Relaxed structures from a DFT study of interstitial Ta in GaN (P63mc)

They can include metastable forms and reference structures, such as a clean host or a free molecule. Learned potentials proposed many of the starting structures, and made any amorphous part.

A periodic cell (Ga78N78Ta, charge +4, net moment 1 μB), relaxed in HSE06:
157
Lattice="11.1438 -2.7574 5.1846 -1.592 -8.2721 10.3692 6.3679 -5.5148 -10.3692" pbc="T T T"
N 7.966 -6.436 -8.372
Ga 6.366 -7.365 -7.741
N 9.556 -7.352 -5.808
N 12.736 -7.361 -5.832
N 6.372 -7.35 -5.814
N 4.783 -4.603 -5.816
Ga 6.369 -9.179 -5.187
Ga 9.553 -9.185 -5.183
Ga 4.774 -6.439 -5.177
Ga 7.962 -6.43 -5.176
Ga 11.139 -6.427 -5.18
N 6.372 -9.191 -3.234
N 9.561 -9.182 -3.237
N 12.733 -9.195 -3.236
N 15.9 -9.202 -3.155
N 4.775 -6.446 -3.231
N 7.962 -6.434 -3.233
N 11.153 -6.437 -3.233
N 3.187 -3.704 -3.238
N 6.366 -3.683 -3.234
Ga 11.142 -10.108 -2.59
Ga 4.757 -10.012 -2.598
Ga 7.983 -10.036 -2.576
Ga 12.736 -7.362 -2.598
Ga 6.373 -7.335 -2.595
Ga 9.554 -7.345 -2.604
Ga 15.908 -7.346 -2.558
Ga 4.791 -4.617 -2.597
Ga 7.956 -4.6 -2.602
Ga 14.281 -10.13 -2.538
N 6.375 -12.864 -0.762
N 4.771 -10.038 -0.656
N 9.539 -7.366 -0.653
N 12.747 -7.365 -0.651
N 3.237 -1.877 -0.659
N 7.952 -10.11 -0.641
N 11.137 -10.109 -0.641
N 14.318 -10.109 -0.614
N 3.176 -7.329 -0.64
N 6.374 -7.344 -0.645
N 4.788 -4.607 -0.647
N 7.956 -4.598 -0.646
N 11.132 -4.619 -0.643
Ga 11.14 -6.486 -0.056
Ga 8.023 -11.913 0.015
Ga 11.15 -11.934 0.005
Ga 14.311 -11.938 0
Ga 9.558 -9.19 0.003
Ga 12.725 -9.195 0.008
Ga 6.39 -9.149 0.012
Ga 14.334 -6.459 -0.007
Ga 4.784 -6.436 -0.004
Ga 7.963 -6.432 -0.009
Ga 3.212 -3.726 0.005
Ga 6.368 -3.682 -0.011
Ga 4.736 -11.718 0.143
Ga 1.767 -1.068 0.142
N 7.948 -11.956 1.941
N 3.191 -9.191 1.947
N 11.136 -6.527 1.913
N 4.778 -6.435 1.946
N 7.961 -6.437 1.948
N 3.184 -3.672 1.949
N 6.362 -3.673 1.946
N 9.544 -3.678 1.939
N 9.532 -14.702 1.95
N 4.779 -11.936 1.998
N 11.125 -11.94 1.953
N 14.306 -11.939 1.953
N 6.367 -9.194 1.954
N 9.538 -9.21 1.952
N 12.724 -9.203 1.956
N 1.59 -6.429 1.971
Ga 11.11 -4.746 2.406
Ga 6.382 -12.859 2.623
Ga 9.549 -12.867 2.6
Ga 12.707 -12.832 2.593
Ga 4.781 -10.071 2.635
Ga 7.953 -10.113 2.601
Ga 11.132 -10.109 2.6
Ga 14.318 -10.094 2.591
Ga 3.195 -7.35 2.578
Ga 6.364 -7.353 2.586
Ga 9.52 -7.392 2.589
Ga 12.751 -7.388 2.59
Ga 1.597 -4.584 2.583
Ga 4.772 -4.605 2.586
Ga 7.925 -4.614 2.576
Ga 3.209 -1.856 2.635
Ga 6.325 -1.847 2.587
N 14.347 -15.633 4.549
N 9.553 -12.866 4.55
N 12.737 -12.866 4.546
N 1.621 -10.136 4.522
N 3.197 -7.362 4.536
N 6.357 -7.369 4.536
N 9.546 -7.352 4.544
N 12.735 -7.342 4.543
N 1.588 -4.577 4.537
N 4.755 -4.603 4.536
N 7.897 -4.629 4.532
N 6.371 -12.868 4.551
N 4.777 -10.113 4.562
N 7.96 -10.113 4.551
N 11.142 -10.107 4.557
N 11.141 -4.572 4.55
Ga 1.656 -6.397 5.102
Ga 12.671 -14.676 5.196
Ga 4.779 -11.954 5.19
Ga 7.96 -11.949 5.188
Ga 11.132 -11.939 5.192
Ga 14.298 -11.898 5.188
Ga 3.192 -9.195 5.178
Ga 6.368 -9.198 5.186
Ga 9.548 -9.204 5.192
Ga 12.729 -9.19 5.19
Ga 7.93 -6.475 5.183
Ga 11.138 -6.501 5.196
Ga 4.785 -6.436 5.176
Ga 6.313 -3.681 5.188
Ga 9.334 -3.8 5.367
N 12.746 -14.717 7.122
N 7.959 -11.951 7.141
N 3.185 -9.189 7.132
N 6.366 -9.188 7.137
N 1.657 -6.398 7.141
N 4.791 -6.427 7.128
N 7.959 -6.426 7.129
N 11.146 -6.419 7.125
N 11.149 -11.946 7.162
N 9.556 -9.187 7.163
Ta -0.01 -7.36 7.476
Ga 9.543 -12.878 7.752
Ga 12.754 -12.875 7.754
Ga 1.667 -10.179 7.768
Ga 4.787 -10.125 7.76
Ga 7.947 -10.115 7.751
Ga 11.15 -10.106 7.766
Ga 3.263 -7.371 7.79
Ga 6.375 -7.351 7.766
Ga 9.546 -7.332 7.756
N 4.772 -10.119 9.711
N 7.939 -10.108 9.725
N 3.186 -7.359 9.728
N 6.362 -7.339 9.718
N 9.547 -7.315 9.709
N 11.15 -10.109 9.829
Ga 11.162 -12.019 10.226
Ga 9.505 -9.141 10.226
Ga 7.945 -11.957 10.31
Ga 6.331 -9.169 10.313
Ga 3.221 -9.193 10.376
N 11.169 -12.029 12.249
N 6.283 -9.146 12.281
N 9.496 -9.129 12.25
Ga 7.814 -10.059 12.777
Ga 9.493 -11.061 14.321

A periodic cell (Ga78N78Ta, charge +3), relaxed in HSE06:
157
Lattice="11.1438 -2.7574 5.1846 -1.592 -8.2721 10.3692 6.3679 -5.5148 -10.3692" pbc="T T T"
N 7.974 -6.431 -8.36
Ga 6.371 -7.359 -7.746
N 9.561 -7.352 -5.805
N 12.744 -7.36 -5.831
N 6.377 -7.348 -5.813
N 4.788 -4.603 -5.818
Ga 6.373 -9.178 -5.183
Ga 9.554 -9.186 -5.176
Ga 4.78 -6.437 -5.177
Ga 7.967 -6.429 -5.177
Ga 11.149 -6.43 -5.181
N 6.376 -9.19 -3.23
N 9.557 -9.187 -3.23
N 12.733 -9.193 -3.234
N 15.904 -9.2 -3.164
N 4.78 -6.444 -3.23
N 7.964 -6.435 -3.234
N 11.153 -6.441 -3.236
N 3.194 -3.706 -3.238
N 6.366 -3.678 -3.235
Ga 7.978 -10.067 -2.565
Ga 11.141 -10.108 -2.587
Ga 4.759 -10.018 -2.601
Ga 12.739 -7.36 -2.598
Ga 6.376 -7.341 -2.594
Ga 9.554 -7.35 -2.602
Ga 15.915 -7.346 -2.565
Ga 4.792 -4.615 -2.595
Ga 7.955 -4.6 -2.609
Ga 14.289 -10.123 -2.547
N 6.419 -12.837 -0.669
N 4.779 -10.047 -0.654
N 9.543 -7.361 -0.651
N 7.948 -4.601 -0.658
N 11.127 -4.621 -0.665
N 3.231 -1.866 -0.655
N 7.962 -10.099 -0.627
N 11.143 -10.105 -0.637
N 14.321 -10.101 -0.618
N 12.747 -7.358 -0.649
N 3.177 -7.33 -0.637
N 6.372 -7.341 -0.643
N 4.783 -4.603 -0.645
Ga 8.017 -11.915 0.02
Ga 11.156 -11.933 0.009
Ga 14.315 -11.93 0
Ga 6.394 -9.151 0.012
Ga 9.561 -9.186 0.008
Ga 12.729 -9.189 0.009
Ga 3.168 -9.148 0.001
Ga 11.14 -6.476 -0.048
Ga 14.34 -6.457 -0.007
Ga 4.782 -6.432 -0.001
Ga 7.963 -6.431 -0.01
Ga 3.205 -3.71 0.006
Ga 6.366 -3.68 -0.011
Ga 4.799 -11.744 0.14
Ga 1.774 -0.999 0.141
N 3.196 -9.185 1.946
N 11.133 -6.511 1.919
N 4.775 -6.433 1.95
N 7.958 -6.44 1.948
N 6.355 -3.674 1.945
N 9.516 -3.692 1.901
N 9.536 -14.701 1.955
N 4.785 -11.931 2.008
N 7.964 -11.946 1.962
N 11.136 -11.937 1.959
N 14.308 -11.927 1.954
N 6.37 -9.192 1.957
N 9.546 -9.202 1.958
N 12.727 -9.194 1.958
N 1.588 -6.428 1.975
N 3.182 -3.672 1.953
Ga 11.107 -4.715 2.417
Ga 6.392 -12.852 2.628
Ga 9.557 -12.863 2.603
Ga 12.718 -12.838 2.594
Ga 4.783 -10.071 2.635
Ga 7.961 -10.108 2.605
Ga 11.138 -10.105 2.602
Ga 14.32 -10.089 2.593
Ga 6.362 -7.352 2.587
Ga 9.526 -7.382 2.592
Ga 12.748 -7.375 2.59
Ga 3.192 -7.348 2.587
Ga 1.596 -4.585 2.592
Ga 4.77 -4.602 2.589
Ga 7.924 -4.612 2.569
Ga 3.209 -1.854 2.636
Ga 6.332 -1.845 2.588
N 12.744 -12.867 4.549
N 1.637 -10.142 4.505
N 3.193 -7.358 4.543
N 6.359 -7.362 4.537
N 9.552 -7.344 4.549
N 12.736 -7.339 4.544
N 1.59 -4.581 4.545
N 4.759 -4.6 4.541
N 7.907 -4.621 4.529
N 14.353 -15.637 4.562
N 6.375 -12.864 4.558
N 9.562 -12.866 4.555
N 4.78 -10.108 4.564
N 7.966 -10.104 4.557
N 11.147 -10.105 4.56
N 11.139 -4.564 4.564
Ga 12.699 -14.686 5.191
Ga 4.781 -11.949 5.189
Ga 7.966 -11.945 5.184
Ga 11.142 -11.939 5.193
Ga 3.193 -9.191 5.184
Ga 6.37 -9.191 5.186
Ga 9.555 -9.194 5.194
Ga 12.731 -9.185 5.193
Ga 7.934 -6.463 5.179
Ga 11.146 -6.47 5.194
Ga 1.656 -6.396 5.157
Ga 4.783 -6.434 5.184
Ga 6.324 -3.68 5.188
Ga 9.37 -3.779 5.34
N 12.747 -14.718 7.123
N 7.958 -11.95 7.133
N 3.186 -9.185 7.137
N 6.365 -9.183 7.134
N 4.785 -6.428 7.134
N 7.955 -6.422 7.125
N 11.152 -6.417 7.128
N 11.152 -11.943 7.165
N 9.559 -9.184 7.166
N 1.636 -6.41 7.174
Ta -0.104 -7.412 7.388
Ga 9.541 -12.88 7.743
Ga 12.763 -12.878 7.745
Ga 7.944 -10.113 7.742
Ga 9.548 -7.321 7.746
Ga 1.66 -10.173 7.766
Ga 4.784 -10.117 7.762
Ga 11.151 -10.104 7.778
Ga 3.233 -7.358 7.802
Ga 6.371 -7.347 7.769
N 4.774 -10.117 9.714
N 7.931 -10.109 9.704
N 3.2 -7.354 9.742
N 6.37 -7.338 9.721
N 9.549 -7.296 9.692
N 11.143 -10.111 9.856
Ga 11.168 -12.042 10.205
Ga 9.486 -9.122 10.205
Ga 7.939 -11.959 10.298
Ga 6.335 -9.17 10.32
Ga 3.221 -9.188 10.377
N 11.185 -12.087 12.183
N 9.452 -9.084 12.184
N 6.293 -9.154 12.286
Ga 7.836 -10.075 12.787
Ga 9.546 -11.03 14.279

A periodic cell (Ga78N78Ta, charge +2, net moment 1 μB), relaxed in HSE06:
157
Lattice="11.1438 -2.7574 5.1846 -1.592 -8.2721 10.3692 6.3679 -5.5148 -10.3692" pbc="T T T"
N 7.954 -6.427 -8.42
Ga 6.366 -7.356 -7.793
N 6.378 -7.351 -5.846
N 9.544 -7.356 -5.811
N 12.74 -7.346 -5.83
N 4.785 -4.595 -5.833
Ga 6.353 -9.18 -5.204
Ga 4.805 -6.428 -5.191
Ga 7.945 -6.412 -5.222
Ga 11.144 -6.436 -5.215
N 6.345 -9.178 -3.251
N 15.934 -9.191 -3.258
N 7.941 -6.397 -3.271
N 11.157 -6.412 -3.268
N 9.542 -9.185 -3.161
N 12.754 -9.179 -3.242
N 4.824 -6.42 -3.239
N 3.278 -3.572 -3.242
N 6.382 -3.648 -3.244
Ga 7.893 -10.145 -2.678
Ga 11.19 -10.132 -2.666
Ga 9.542 -7.273 -2.743
Ga 4.761 -10.107 -2.605
Ga 14.361 -10.118 -2.64
Ga 15.924 -7.363 -2.602
Ga 6.382 -7.344 -2.606
Ga 12.751 -7.325 -2.646
Ga 4.82 -4.581 -2.602
Ga 7.957 -4.563 -2.61
N 9.513 -7.187 -0.767
N 7.87 -10.156 -0.699
N 4.744 -10.111 -0.655
N 11.191 -10.118 -0.674
N 14.399 -10.137 -0.703
N 3.173 -7.351 -0.658
N 12.761 -7.298 -0.706
N 7.935 -4.546 -0.655
N 6.35 -12.885 -0.647
N 6.358 -7.345 -0.648
N 4.769 -4.582 -0.646
N 11.133 -4.583 -0.614
N 3.183 -1.826 -0.634
Ta 9.489 -9.059 -0.283
Ga 12.889 -9.142 -0.145
Ga 7.931 -11.991 -0.003
Ga 11.16 -11.965 0.031
Ga 14.332 -11.952 -0.011
Ga 4.766 -11.948 -0.008
Ga 6.293 -9.175 0.007
Ga 4.753 -6.417 -0.012
Ga 11.189 -6.401 -0.034
Ga 14.361 -6.411 -0.007
Ga 7.876 -6.345 0
Ga 3.197 -3.657 0.028
Ga 6.345 -3.638 -0.005
Ga 1.583 -0.93 -0.001
N 8.951 -8.835 1.554
N 13.05 -8.96 1.768
Ga 11.088 -8.688 1.752
N 4.764 -11.943 1.942
N 7.953 -11.926 1.943
N 14.313 -11.939 1.945
N 6.244 -9.175 1.944
N 4.729 -6.409 1.941
N 7.831 -6.301 1.939
N 6.323 -3.633 1.948
N 9.521 -14.718 1.953
N 11.149 -12.082 1.99
N 3.141 -9.179 1.951
N 11.127 -6.561 1.951
N 1.583 -6.422 1.988
N 3.163 -3.672 1.968
N 9.553 -3.7 1.955
Ga 6.347 -12.859 2.58
Ga 9.502 -12.917 2.602
Ga 12.776 -12.931 2.611
Ga 4.705 -10.115 2.597
Ga 7.831 -10.087 2.551
Ga 14.372 -10.096 2.57
Ga 3.164 -7.35 2.601
Ga 6.293 -7.334 2.577
Ga 1.579 -4.592 2.609
Ga 4.755 -4.581 2.597
Ga 11.139 -4.602 2.598
Ga 7.907 -4.505 2.604
Ga 3.162 -1.844 2.596
Ga 6.354 -1.815 2.588
Ga 9.317 -7.191 2.662
Ga 12.948 -7.239 2.663
Ga 11.057 -10.495 3.009
N 14.338 -15.641 4.53
N 6.371 -12.848 4.528
N 4.769 -10.102 4.546
N 7.972 -10.096 4.497
N 3.182 -7.348 4.546
N 6.358 -7.349 4.526
N 7.954 -4.589 4.548
N 11.143 -4.624 4.533
N 9.547 -12.867 4.551
N 12.735 -12.892 4.559
N 1.607 -10.096 4.567
N 9.523 -7.361 4.552
N 12.75 -7.359 4.566
N 1.587 -4.592 4.568
N 4.768 -4.588 4.56
N 11.165 -10.231 4.844
Ga 12.758 -14.729 5.178
Ga 4.778 -11.936 5.176
Ga 7.959 -11.938 5.174
Ga 14.307 -11.947 5.187
Ga 3.192 -9.175 5.198
Ga 6.363 -9.184 5.17
Ga 9.538 -9.201 5.221
Ga 12.761 -9.197 5.237
Ga 1.585 -6.445 5.168
Ga 4.768 -6.437 5.17
Ga 7.924 -6.424 5.2
Ga 11.139 -6.449 5.184
Ga 3.174 -3.678 5.184
Ga 6.366 -3.665 5.172
Ga 9.558 -3.682 5.17
Ga 11.151 -12.082 5.335
N 12.755 -14.704 7.124
N 7.963 -11.936 7.129
N 6.374 -9.184 7.124
N 3.205 -9.146 7.146
N 1.582 -6.458 7.125
N 4.783 -6.437 7.122
N 7.953 -6.441 7.132
N 11.135 -6.441 7.131
N 11.134 -11.993 7.24
N 9.538 -9.188 7.156
Ga 9.526 -12.867 7.805
Ga 12.742 -12.883 7.813
Ga 4.781 -10.089 7.771
Ga 7.952 -10.104 7.784
Ga 11.134 -10.118 7.774
Ga 1.626 -10.043 7.786
Ga -0.018 -7.364 7.769
Ga 6.369 -7.357 7.777
Ga 9.545 -7.353 7.78
Ga 3.193 -7.328 7.781
N 4.768 -10.082 9.725
N 7.957 -10.107 9.733
N 11.137 -10.11 9.73
N 9.55 -7.356 9.727
N 3.187 -7.326 9.742
N 6.366 -7.348 9.733
Ga 7.945 -11.936 10.373
Ga 11.151 -11.94 10.364
Ga 3.18 -9.178 10.369
Ga 6.369 -9.191 10.368
Ga 9.551 -9.19 10.362
N 11.131 -11.97 12.322
N 6.382 -9.225 12.318
N 9.55 -9.188 12.316
Ga 7.976 -10.125 12.953

A periodic cell (Ga78N78Ta, charge +1), relaxed in HSE06:
157
Lattice="11.1438 -2.7574 5.1846 -1.592 -8.2721 10.3692 6.3679 -5.5148 -10.3692" pbc="T T T"
N 7.977 -6.547 -8.197
Ga 6.334 -7.387 -7.697
N 6.346 -7.361 -5.771
N 9.587 -7.358 -5.76
N 12.761 -7.36 -5.831
N 4.757 -4.608 -5.769
Ga 6.36 -9.202 -5.181
Ga 9.563 -9.191 -5.163
Ga 4.76 -6.443 -5.151
Ga 7.962 -6.428 -5.195
Ga 11.169 -6.435 -5.168
N 6.365 -9.207 -3.229
N 9.535 -9.211 -3.219
N 12.727 -9.197 -3.231
N 15.914 -9.189 -3.192
N 11.144 -6.453 -3.23
N 4.779 -6.446 -3.211
N 7.959 -6.439 -3.237
N 3.2 -3.694 -3.215
N 6.37 -3.674 -3.236
Ga 7.942 -10.157 -2.6
Ga 4.762 -10.067 -2.575
Ga 11.13 -10.121 -2.594
Ga 14.305 -10.116 -2.573
Ga 6.378 -7.363 -2.601
Ga 9.54 -7.368 -2.605
Ga 12.728 -7.36 -2.591
Ga 4.794 -4.608 -2.6
Ga 7.955 -4.601 -2.611
Ga 15.869 -7.357 -2.51
N 9.537 -7.376 -0.65
N 3.182 -7.325 -0.651
N 7.959 -4.599 -0.656
N 11.108 -4.632 -0.71
N 7.935 -10.153 -0.643
N 4.765 -10.065 -0.612
N 11.133 -10.115 -0.641
N 14.314 -10.109 -0.629
N 6.38 -7.36 -0.647
N 12.738 -7.355 -0.64
N 4.799 -4.607 -0.649
N 3.213 -1.867 -0.606
Ga 11.123 -11.949 -0.007
Ga 14.32 -11.945 0
Ga 6.384 -9.178 0.013
Ga 9.532 -9.213 -0.012
Ga 12.722 -9.194 -0.001
Ga 11.128 -6.463 -0.036
Ga 4.795 -6.437 -0.018
Ga 7.963 -6.432 -0.015
Ga 14.321 -6.432 0.021
Ga 3.223 -3.715 0.002
Ga 6.377 -3.677 -0.012
Ga 7.943 -11.962 0.065
N 6.28 -12.917 0.176
Ga 4.695 -11.722 0.307
Ga 1.743 -1.099 0.309
N 11.143 -11.948 1.948
N 3.182 -9.171 1.935
N 9.54 -9.197 1.944
N 12.724 -9.185 1.95
N 11.124 -6.478 1.927
N 1.612 -6.403 1.914
N 4.797 -6.434 1.93
N 7.962 -6.43 1.942
N 3.212 -3.686 1.949
N 6.371 -3.676 1.946
N 9.542 -3.678 1.912
N 9.541 -14.705 1.967
N 8.004 -11.926 2.03
N 14.317 -11.922 1.956
N 6.365 -9.192 1.967
N 4.686 -11.872 2.171
Ga 6.362 -12.87 2.527
Ga 3.201 -7.337 2.547
Ga 11.123 -4.663 2.5
Ga 9.565 -12.866 2.618
Ga 12.733 -12.853 2.575
Ga 7.961 -10.104 2.618
Ga 11.135 -10.11 2.577
Ga 14.317 -10.093 2.585
Ga 9.536 -7.372 2.574
Ga 12.74 -7.353 2.576
Ga 6.377 -7.349 2.584
Ga 1.596 -4.563 2.551
Ga 4.79 -4.612 2.589
Ga 7.954 -4.598 2.573
Ga 6.35 -1.843 2.585
Ga 4.76 -10.029 2.689
Ga 3.242 -1.889 2.69
N 14.415 -15.618 4.548
N 6.362 -12.871 4.528
N 12.747 -12.869 4.536
N 1.621 -10.133 4.489
N 11.147 -10.103 4.535
N 3.243 -7.365 4.487
N 6.384 -7.344 4.535
N 9.561 -7.333 4.531
N 12.74 -7.324 4.531
N 4.782 -4.599 4.544
N 7.963 -4.588 4.535
N 1.602 -4.527 4.49
N 11.186 -4.514 4.545
N 9.567 -12.874 4.565
N 4.774 -10.082 4.608
N 7.96 -10.094 4.564
Ga 1.713 -6.359 5.039
Ga 7.948 -11.956 5.15
Ga 12.732 -14.698 5.178
Ga 4.782 -11.95 5.175
Ga 11.148 -11.943 5.172
Ga 14.308 -11.899 5.177
Ga 3.169 -9.179 5.191
Ga 6.372 -9.172 5.197
Ga 9.555 -9.184 5.17
Ga 12.736 -9.169 5.154
Ga 4.798 -6.437 5.183
Ga 7.959 -6.432 5.173
Ga 11.149 -6.432 5.165
Ga 6.361 -3.679 5.187
Ga 9.496 -3.702 5.256
Ta -0.195 -7.462 7.003
N 1.628 -6.416 6.967
N 12.727 -14.721 7.12
N 7.949 -11.956 7.102
N 11.149 -11.948 7.128
N 3.168 -9.188 7.143
N 6.357 -9.177 7.136
N 9.551 -9.186 7.125
N 4.762 -6.443 7.136
N 7.944 -6.423 7.12
N 11.134 -6.42 7.104
Ga 9.532 -12.879 7.714
Ga 12.754 -12.876 7.735
Ga 7.939 -10.122 7.711
Ga 11.173 -10.09 7.704
Ga 9.541 -7.334 7.727
Ga 1.619 -10.139 7.802
Ga 4.77 -10.108 7.76
Ga 3.144 -7.345 7.766
Ga 6.356 -7.346 7.774
N 4.766 -10.111 9.719
N 7.914 -10.123 9.657
N 11.22 -10.065 9.667
N 3.144 -7.353 9.725
N 6.357 -7.345 9.727
N 9.542 -7.316 9.666
Ga 11.128 -12.017 10.166
Ga 9.485 -9.168 10.164
Ga 7.96 -11.948 10.317
Ga 6.347 -9.184 10.334
Ga 3.201 -9.186 10.381
N 11.183 -12.182 12.149
N 9.366 -9.036 12.146
N 6.318 -9.179 12.299
Ga 7.89 -10.088 12.872
Ga 9.996 -10.77 14.302
